1. Si-doped AlP (F-43m, 6.25% of Al sites substituted, 1.5×10²¹ cm⁻³), neutral dopants on a regular lattice, r2SCAN cell of the dopant-free crystal, SOC off: r2SCAN (remark: not checked against measurements) ΔE$_{VBM}$ (doped minus undoped, host cores aligned) -0.059 eV, fraction of spectral weight preserved at the valence band edge 98 %, Si contribution to the valence band maximum 0.7 %, shift of the conduction band minimum on doping, referenced to the host atomic cores -0.094 eV, spectral weight P$_{Km}$(k) of the conduction band edge state 98 %, Si-projected weight of the conduction-band edge 6.4 %
2. HCOOH* → COOH* + H* on Rh(211) precovered with 1.7 hfac nm⁻², 1.78 nm² cell, hfac: hexafluoroacetylacetonate: r²SCAN+rVV10//rev-vdW-DF2 (remark: the same calculation in rev-vdW-DF2 missed its lab check on clean surfaces' barriers; the layer has a lower arrangement that the search missed; the search may have missed a lower arrangement of the layer; any barrier to entering the layer is left out; the saddle is mainly another motion than the bond's breaking; the slab's lower magnetic state isn't used) transition-state level on the energy profile, with the gas-phase reactant as zero -0.87 eV
3. amorphous In-Ga-O with In:Ga = 2:1, mean spectrum of 8 random O atoms, undefected host, quenched structure no. 1, broadening width 1 eV, energies corrected to reproduce the experimental peak in ZnO: r²SCAN with half a core hole (remark: such values missed their lab check; a learned potential made the glass) O K-edge absorption onset at a cross section of 0.25 Mb 531.96 eV, absorption-weighted mean photon energy ⟨E⟩ at the O K edge from 528 to 548 eV 538.72 eV, O K-edge NEXAFS peak position (1st of 2) 537.0 eV, O K-edge XAS peak position (peak 2 of 2) 545.2 eV
4. Si(100)-(2×1), with one F on each dimer atom, N atom (in C9H17HfN2; bonded to 2 C and Hf; one of 2 alike) of reacted HfCp(NMe2)3 (split into C9H17FHfN2 (with F from the slab, with no bond to the surface) and C2H6N (on Si)), coverage 0.85 per nm²: PBEsol ΔSCF on r²SCAN+rVV10 geometries (remark: its lab check passed, but had no case like this; other products may be lower) N 1s core ionization energy (relative to the vacuum level of the surface with no adsorbate, calibrated using one experimental peak) 403.60 eV
5. amorphous oxide with a metal composition of In:Ga:Zn = 1:2:1, O atom (bonded to 1 In and 2 Ga; 3.23 Å from the defect) at an O vacancy (charge 0; the missing O was bonded to 1 In, 1 Ga and 1 Zn; nearest metals Ga at 1.7 Å, Zn at 1.7 Å, In at 2.9 Å, Ga at 3.1 Å and Ga at 3.2 Å): HSE06 on r²SCAN geometries (remark: such values missed their lab check; a learned potential made the glass; includes a lasting rearrangement of the glass) ¹⁷O QCC (C_Q) 6.88 MHz
6. cobalt disilicide (Fm-3m), C1 fluorite lattice, fully relaxed shear along [1-10] on the (110) plane: r2SCAN (remark: not checked against measurements; approximate; only a few wavevectors were tested) Cauchy stress at the first lattice instability (soft-phonon type) 10.2 GPa, critical engineering shear strain γ$_c$ for the first lattice instability 19.0 %
7. bare bixbyite In2O3(111), surface O atom (bonded to 3 In, and to Hf of the adsorbate; 0.2 Å below the adsorbate-free surface's top heavy atom) beside intact adsorbed HfCp(NMe2)3, coverage 0.56 per nm²: r²SCAN+rVV10 (remark: at best metastable, as a reacted form is lower) shortest O-In bond distance 2.16 Å, length of the longest oxygen–indium bond 2.25 Å, length of the O-Hf bond to the adsorbed species 2.20 Å
8. Hf$_{0.25}$Zr$_{0.75}$O$_2$ (polar orthorhombic Pca2₁) doped with Mg on 3.12% of the cation sublattice and charge-balanced by vacancies on 1.56% of O sites, stress-free, one Zr$_{24}$Hf$_7$MgO$_{63}$ SQS, monodomain, 1 = long axis, 3 = polarization direction with fluorite as the nonpolar reference: LDA (remark: not checked against measurements) elastic stiffness coefficient c11 (Voigt notation) 387 GPa, elastic stiffness coefficient c22 (Voigt notation) 387 GPa, elastic stiffness coefficient c33 (Voigt notation) 381 GPa, elastic stiffness coefficient c23 (Voigt notation) 133 GPa, elastic stiffness coefficient c13 (Voigt notation) 127 GPa, elastic stiffness coefficient c12 (Voigt notation) 159 GPa
9. HZO (Pc), La on the Hf site next to Ti on the Hf site, ordered alloy, lowest-energy configuration for each charge state: HSE06 (remark: the pair may not be bound; the supercell may bias an open shell's anisotropy; not checked against measurements) formation enthalpy change ΔH$_f$ of the defect (q = -2, E$_F$ = E$_{VBM}$) at -1.5% hydrostatic volumetric strain 293 meV, formation enthalpy change ΔH$_f$ of the defect (q = -2, E$_F$ = E$_{VBM}$) at +1.5% hydrostatic volumetric strain -283 meV, strain-induced shift in formation energy under -2% in-plane biaxial strain on (001), q = -2, E$_F$ = E$_{VBM}$ 411 meV, strain-induced shift in formation energy under +2% in-plane biaxial strain on (001), q = -2, E$_F$ = E$_{VBM}$ -447 meV, formation energy change ΔE$_{form}$ at the VBM for defect charge -2 (uniaxial stress ∥ [100], -1% strain) 26 meV, formation energy change ΔE$_{form}$ at the VBM for defect charge -2 (uniaxial stress ∥ [100], +1% strain) -42 meV
10. oxidation of the Si–Ge bond in the SiGe cluster model Si(OH)$_3$-Ge(GeH$_3$)$_3$ by H$_2$O$_2$ in aqueous solution, stepwise oxidation mechanism, 3 additional explicit waters, etchant concentration 1 mol/L: B3LYP-D4/C-PCM (remark: this method missed its lab check; ωB97M-V's barriers for Ge and SiGe are far above those from measured etch rates) rise in G at 25 °C evaluated between the same two points as the ωB97M-V barrier 81.2 kJ/mol
11. zinc-blende GaP (F-43m), C migration by the interstitial mechanism, path: the lowest for long-range travel, charge +2: r2SCAN (remark: not checked against measurements) energy barrier to migration with the cell volume changed hydrostatically by -1.5% 1.267 eV, energy barrier to migration with the cell volume changed hydrostatically by +1.5% 1.200 eV, diffusion barrier with -2% equibiaxial strain applied in the (001) plane (most favourable orientation) 1.482 eV, diffusion barrier with +2% equibiaxial strain applied in the (001) plane (most favourable orientation) 1.265 eV, diffusion barrier for the most favourable orientation under uniaxial [110] loading, strain -1% 1.305 eV, diffusion barrier for the most favourable orientation under uniaxial [110] loading, strain +1% 1.208 eV
12. α-cristobalite SiO$_2$(101) surface with 4.9 single silanol groups/nm², reaction O-H* + BCl3 + NH3 → O-BCl2* + NH3·HCl (first ligand exchange), in-plane supercell area of 1.63 nm²: r²SCAN+rVV10 (remark: the saddle covers only a later part of the step) zero-point correction to the activation barrier (from the start of the path) -0.01 eV, ZPE(TS) − ZPE(separated reactants) 0.19 eV
13. a-Hf$_2$Si$_2$O$_5$N$_2$, reaction Hf-O + HBr → Hf-Br + H-O of one molecule with one Hf-O bond, a 2.24-Å bond chosen so that the product is low in energy, with 6 O on the attacked Hf and 1 Si plus 2 Hf on the leaving O at 98° and 142° to the bond: PBE0-D3(BJ) on r²SCAN+rVV10 geometries (remark: a learned potential made the glass) computed band gap at Γ of the host cell before the molecule is added 4.85 eV
14. zircon-type ZrSiO$_4$, Al on the Si site next to Al on the Si site, charge -1, spin 1/2, about Cs symmetry, nucleus: Al with 4 O at 1.73 Å, part of the defect, 3.3 Å from the atom with the most spin: PBEsol on HSE06 geometries (remark: this charge is never the stable one) ²⁷Al C$_Q$ -9.48 MHz, local spin population from Voronoi analysis -0.002 electrons
15. an intermediate of the gas-phase oxidative addition MoHCp(CO)2 + H2 → MoH3Cp(CO)2, singlet, with both the old and the new bonds: r²SCAN-D4//ωB97X-D3(BJ) (remark: not checked against measurements) ΔH_298 with respect to the isolated reactants -103.4 kJ/mol
16. a shorted capacitor of polar (Pca21) Hf0.5Zr0.5O2 (001) between O-ended RuO2(100) electrodes, 8 cation planes thick, ordered alloy, rutile RuO2 strained to fit the film, abrupt single-domain model, polarization counted from cubic fluorite, with 1/2 O added and 1/2 H added for each outermost cation at its top interface, polarized away from the top interface: PBEsol on r²SCAN+rVV10 geometries (remark: the same calculation in HSE06 missed its lab check; sensitive to spin; the film became distorted at an interface) electron barrier Φ$_e$ at the interface with negative bound polarization charge 3.33 eV, electron Schottky barrier height with polarization pointing toward the interface 1.83 eV, p-type Schottky barrier with polarisation pointing away from the interface 0.71 eV, depth of the valence-band maximum below the electrode Fermi level (P toward the interface) 2.21 eV